Simulation summary

- Ba3In3Ga2 (P63/mmc), neutral In-on-Ga antisite, 32-atom cell: HISS electronic density of states near the Fermi level (within about 0.4 eV) 0.391 states/eV per atom
- Ti3CN2 (P21/m), Ge substituting for C, 1 in 4: r2SCAN+D3(BJ)-ATM+SOC energy of substitution 4.98 eV
- Nb2Pd (P4/nmm), Ta substituting for Nb (next to 13 Nb and 1 Pd), 1 in 16: r2SCAN electronic density of states near the Fermi level (within about 0.4 eV) 0.788 states/eV per atom
- SnCs2Cl4Br2 (I4/mmm, #139), chlorine-site oxygen (O_Cl), 1 of 16 replaced: MACE-MPA-0 (machine-learned potential) (remark: doubtful) energy of substitution 1.43 eV
- L12 Rh3Ta, tantalum-site iron (Fe_Ta), 1 of 8 replaced: HSE06 electronic density of states near the Fermi level (within about 0.4 eV) 0.392 states/eV per atom, spin polarization near the Fermi level 5.00 %, total spin moment per cell 4.619 Bohr magnetons, largest local spin magnetic moment μ_spin 3.858 Bohr magnetons
- MgFr2S2 (Ibam, #72), sulfur-site tellurium (Te_S), 1 of 12 replaced: PET-MAD-S 1.6+D3(BJ) (machine-learned potential) energy of substitution 0.82 eV
- Al2Co3Mn (P-3m1, #164), aluminum-site silicon (Si_Al) (site 3 of 3), 1 of 12 replaced: r2SCAN electronic density of states near the Fermi level (within about 0.4 eV) 0.509 states/eV per atom, spin polarization near the Fermi level 34.82 %, total spin moment per cell 28 Bohr magnetons, largest local spin magnetic moment μ_spin 3.184 Bohr magnetons
- Y2RuIr3Ga4 (P-4m2), neutral Ir-on-Ga antisite (site 1 of 3), 30-atom cell: r2SCAN+SOC electronic density of states near the Fermi level (within about 0.4 eV) 0.550 states/eV per atom
- GeAs2, neutral germanium monovacancy (V_Ge) (site 2 of 2) in a sheet, supercell size: 48 atoms: LDA IP 5.23 eV
- Pd3Te (I-4), (110) surface, 14.4 Å film: WC electronic density of states near the Fermi level (within about 0.2 eV) 0.453 states/eV per atom
- Mn5Si3-type Y5Si3, yttrium-site tantalum (Ta_Y) (15-fold site), 1 of 20 replaced: r2SCAN lattice parameter along the a axis 8.413 Å, c-axis lattice parameter 6.305 Å, mean distance between the dopant and its 15 nearest neighbours 3.385 Å, change in cell volume per atom -2.582 %
- La2GeI2 (R-3m, #166), nanosheet, thickness 1 layer: HSE06 calculated minimum vertical band gap 0.806 eV
- CuNiIrBa (R3m, #160), (11-20)-oriented surface, film 4.2 angstroms in thickness: HSE06 (remark: doubtful: it includes the strain energy of another functional's geometry) surface formation energy 1.08 J/m^2
- ZrScN2 (R-3m, #166), (11-20)-oriented surface, film 11.2 angstroms in thickness: r2SCAN+SOC (remark: doubtful) electronic density of states near the Fermi level (within about 0.2 eV) 0.318 states/eV per atom
- geikielite (TiMgO3) (R-3, #148), titanium-site ruthenium (Ru_Ti), 1 of 14 replaced: r2SCAN+D3(BJ)-ATM energy of substitution 7.47 eV
- ScPt5 (P6/mmm): PBEsol atomic volume 17.2 Å³/atom
- MnAsS4 (C2/m, #12): PBEsol+DMFT calculated energy gap 0.00 eV
- Ni2Pd5 (I4/mmm, #139): r2SCAN net magnetization 0.46 μB/atom
- ZnY6Se5 (C2/m, #12), (010)-oriented surface, film 18.2 angstroms in thickness: PBEsol surface formation energy 0.98 J/m^2
- CoLaPoO6 (P312, #149): HISS calculated minimum vertical band gap 3.495 eV
- Cu6AgPt (P4/mmm, #123), neutral platinum on the silver site (Pt_Ag), supercell size: 32 atoms: MS0 electronic density of states near the Fermi level (within about 0.4 eV) 0.325 states/eV per atom
- Tl5LaS4 (P-1, #2), neutral oxygen interstitial defect (O_i), supercell size: 30 atoms: r2SCAN+rVV10 calculated largest eigenvalue gap in the neighborhood of the Fermi level 1.126 eV, calculated highest occupied to lowest unoccupied eigenvalue gap 1.126 eV
- Cu3Ag (P4/mmm, #123), (110)-oriented surface, film 9.5 angstroms in thickness: r2SCAN surface formation energy 1.35 J/m^2
- Al2Ca2O5 (Ima2, #46), aluminum-site cobalt (Co_Al) (4-fold site), 1 of 8 replaced: PBEsol calculated highest occupied to lowest unoccupied eigenvalue gap 0.537 eV